First-principles data

| Crystal | Symmetry | Case | Functional | Remark | Result |
|---|---|---|---|---|---|
| Cu | Fm-3m | Ru-O pair (Ru on Cu's site and interstitial O), 108-site supercell, 2.00 Å apart, sharing 4 host neighbours, O beside 5 Cu | r2SCAN | not checked against measurements | Eb (positive if bound) 0.023 eV |
| zinc-blende Ge₀.₅Si₀.₅ | - | substitutional gallium impurity at the germanium site | DD-RSH-CAM | this method missed its lab check | highest stable charge state 0.00 e; q_min (lowest stable charge state) -1 e |
| HfCl₄/Pd(111), clean surface | - | associative (non-dissociative) adsorption at 0.95 nm⁻² | rev-vdW-DF2 | the same calculation in r2SCAN+rVV10 missed its lab check | adsorption energy (negative if bound) -1.78 eV |
| Al₃Ir | P6₃/mmc | iridium vacancy | r²SCAN + defect scattering theory | not checked against measurements; the lattice has imaginary phonons in one or more functionals; may not be converged with the cell's size | direction-averaged residual resistivity per atomic percent in the dilute limit 31.8 μΩ cm per at.%; a-axis residual resistivity per atomic percent in the dilute limit 25.3 μΩ cm per at.%; dilute-limit defect resistivity per at.% for current along c 44.9 μΩ cm per at.% |
| HfCp2Cl2 adsorbed on bare Cu2O(111) | - | associative (non-dissociative) adsorption at 0.81 nm⁻² | r²SCAN+rVV10 | partly dissociated, with a bond stretched by over 18% | net atoms-in-molecules (Bader) charge on the adsorbate 0.10 e; vacuum level shift upon adsorption -1.03 eV |
| Nb₃Al₂C | P4₁32 | r²SCAN geometry | HSE06 + Boltzmann transport with a constant mean free path | not checked against measurements | transverse ordinary magnetoresistance Δρ/ρ0 (three-axis mean, B × mean free path = 100 T·nm) 3.9 %; transverse ordinary magnetoresistance Δρ/ρ0 (three-axis mean, B × mean free path = 1000 T·nm) 150 %; orbital LMR at B × MFP = 100 T nm (mean of three axes) 1.5 %; orbital LMR at B × MFP = 1000 T nm (mean of three axes) 25 % |
| six-coordinated surface site of ScF₃(100) | - | reaction Sc(acac)2* + F* + Hacac(g) → Sc(acac)3* + HF(g) at a top Sc atom (originally bonded to 6 F), 1.62 nm² surface cell | r²SCAN+rVV10 | not checked against measurements; a state may be metastable; crowded by its periodic images | reaction energy of ligand uptake 1.04 eV |
| CuAuSn | I4/mmm | (100) top surface, current along [010], single crystal with fully diffuse surfaces | r²SCAN + a Boltzmann size-effect model | not checked against measurements; its bulk resistivity comes from a calculation that missed its lab check | thin-film resistivity at 295 K and 5 nm thickness 21.6 micro-ohm cm; thin-film resistivity at 295 K and 10 nm thickness 15.4 micro-ohm cm; thin-film resistivity at 295 K and 20 nm thickness 12.1 micro-ohm cm |
| low quartz (SiO₂) | - | hydrogen interstitial, charge +1, atom: O with 1 H at 1.00 Å and 2 Si at 1.75 to 1.76 Å, 1.0 Å from the defect | r²SCAN ΔSCF | such values missed their lab check | O 1s binding energy shift with respect to the pristine bulk 3.80 eV; initial-state term of ΔEB(O 1s) (defective minus perfect crystal) 3.71 eV; final-state term of the O 1s CLS (referenced to the defect-free bulk) 0.09 eV |
| rutile TiO2 with 2 Al for Ti and 1 O vacancy in 8 formula units | - | lowest arrangement found, (100) film at 0% biaxial strain, space group Cm | r²SCAN+rVV10 | not checked against measurements | ⟨Al–X⟩ bond length 1.873 angstrom; minimum bond length around Al 1.781 angstrom; effective coordination number of Al 5.4; largest aluminum shift from the ideal position 0.29 angstrom; ⟨Ti–X⟩ bond length 1.927 angstrom; minimum bond length around Ti 1.750 angstrom |
| cubic TiBr₄ | - | - | optB88-vdW//rev-vdW-DF2 | not checked against measurements | Gibbs formation energy at 200 °C under 1 bar Br₂, from solid Ti, harmonic phonons -1.240 eV/atom; Gibbs formation energy at 300 °C under 1 bar Br₂, from solid Ti, harmonic phonons -1.185 eV/atom; Gibbs formation energy at 400 °C under 1 bar Br₂, from solid Ti, harmonic phonons -1.131 eV/atom |
| Cl-atom loss on electron ionization of gaseous SiCl₂ (products: SiCl⁺ + Cl + 2 e⁻) | - | - | CCSD(T)//ωB97X-D3(BJ) | not checked against measurements | thermochemical threshold Eth(0 K) 11.71 eV |
| reaction SiCl2OCH(CH2N(CH3)2)(CH3)* → SiClOCH(CH2N(CH3)2)(CH3)* + Cl* on Ni/Si-terminated NiSi(010) (axes b < a < c) | - | - | rev-vdW-DF2 | this method missed its lab check; the surface itself rearranges | transition-state energy relative to the adsorbed reactant 0.60 eV |
| clean Ta(110) | - | ordered monolayer of the thiol C12H26S (R-SH → RS* + ½ H2, R = dodecyl), 2-molecule cell, 3.72 molecules/nm² | rev-vdW-DF2 | this kind of calculation missed its lab check; such tilts were far too large | average chain tilt angle with respect to the surface normal 48 deg |
| wurtzite GaN | P6₃mc | silicon–vacancy complex (Si_Ga–V_Ga), charge 0, spin 1, about C1 symmetry, nucleus: Ga with 4 N at 1.93 to 1.95 Å, 1.93 Å from the atom with the most spin | HSE06 | the ground state is unsure; the isotropic part lacks core polarization | smallest-magnitude principal value of the ⁶⁹Ga hyperfine tensor -44.8 MHz; ⁶⁹Ga principal hyperfine coupling constant (second largest in magnitude) -49.4 MHz; gallium-69 hyperfine parameter along the principal axis of strongest coupling -50.9 MHz |
| gas-phase ion-pair formation e⁻ + Ti(NEtMe)4 → Ti(NEtMe)3⁺ (rearranged) + NEtMe⁻ + e⁻ | - | - | PBE0-D3(BJ)//ωB97X-D3(BJ) | not checked against measurements | thermochemical threshold Eth(0 K) 7.97 eV |